Computed values

Calculations on the Fe–Ge complex (Fe_{Ga}–Ge_{Ga}) in Ga1 N1 (charge 0, spin 2, about C1 symmetry, nucleus: Ga with 4 N at 1.91 to 1.96 Å, 3.19 Å from the atom with the most spin) with DD-PBE0 on HSE06 geometries (remark: the isotropic part lacks core polarization) yield a Fermi contact term for ⁶⁹Ga of 8.85 MHz and a ⁶⁹Ga anisotropic hyperfine parameter b (A∥ = a + 2b) of 0.76 MHz.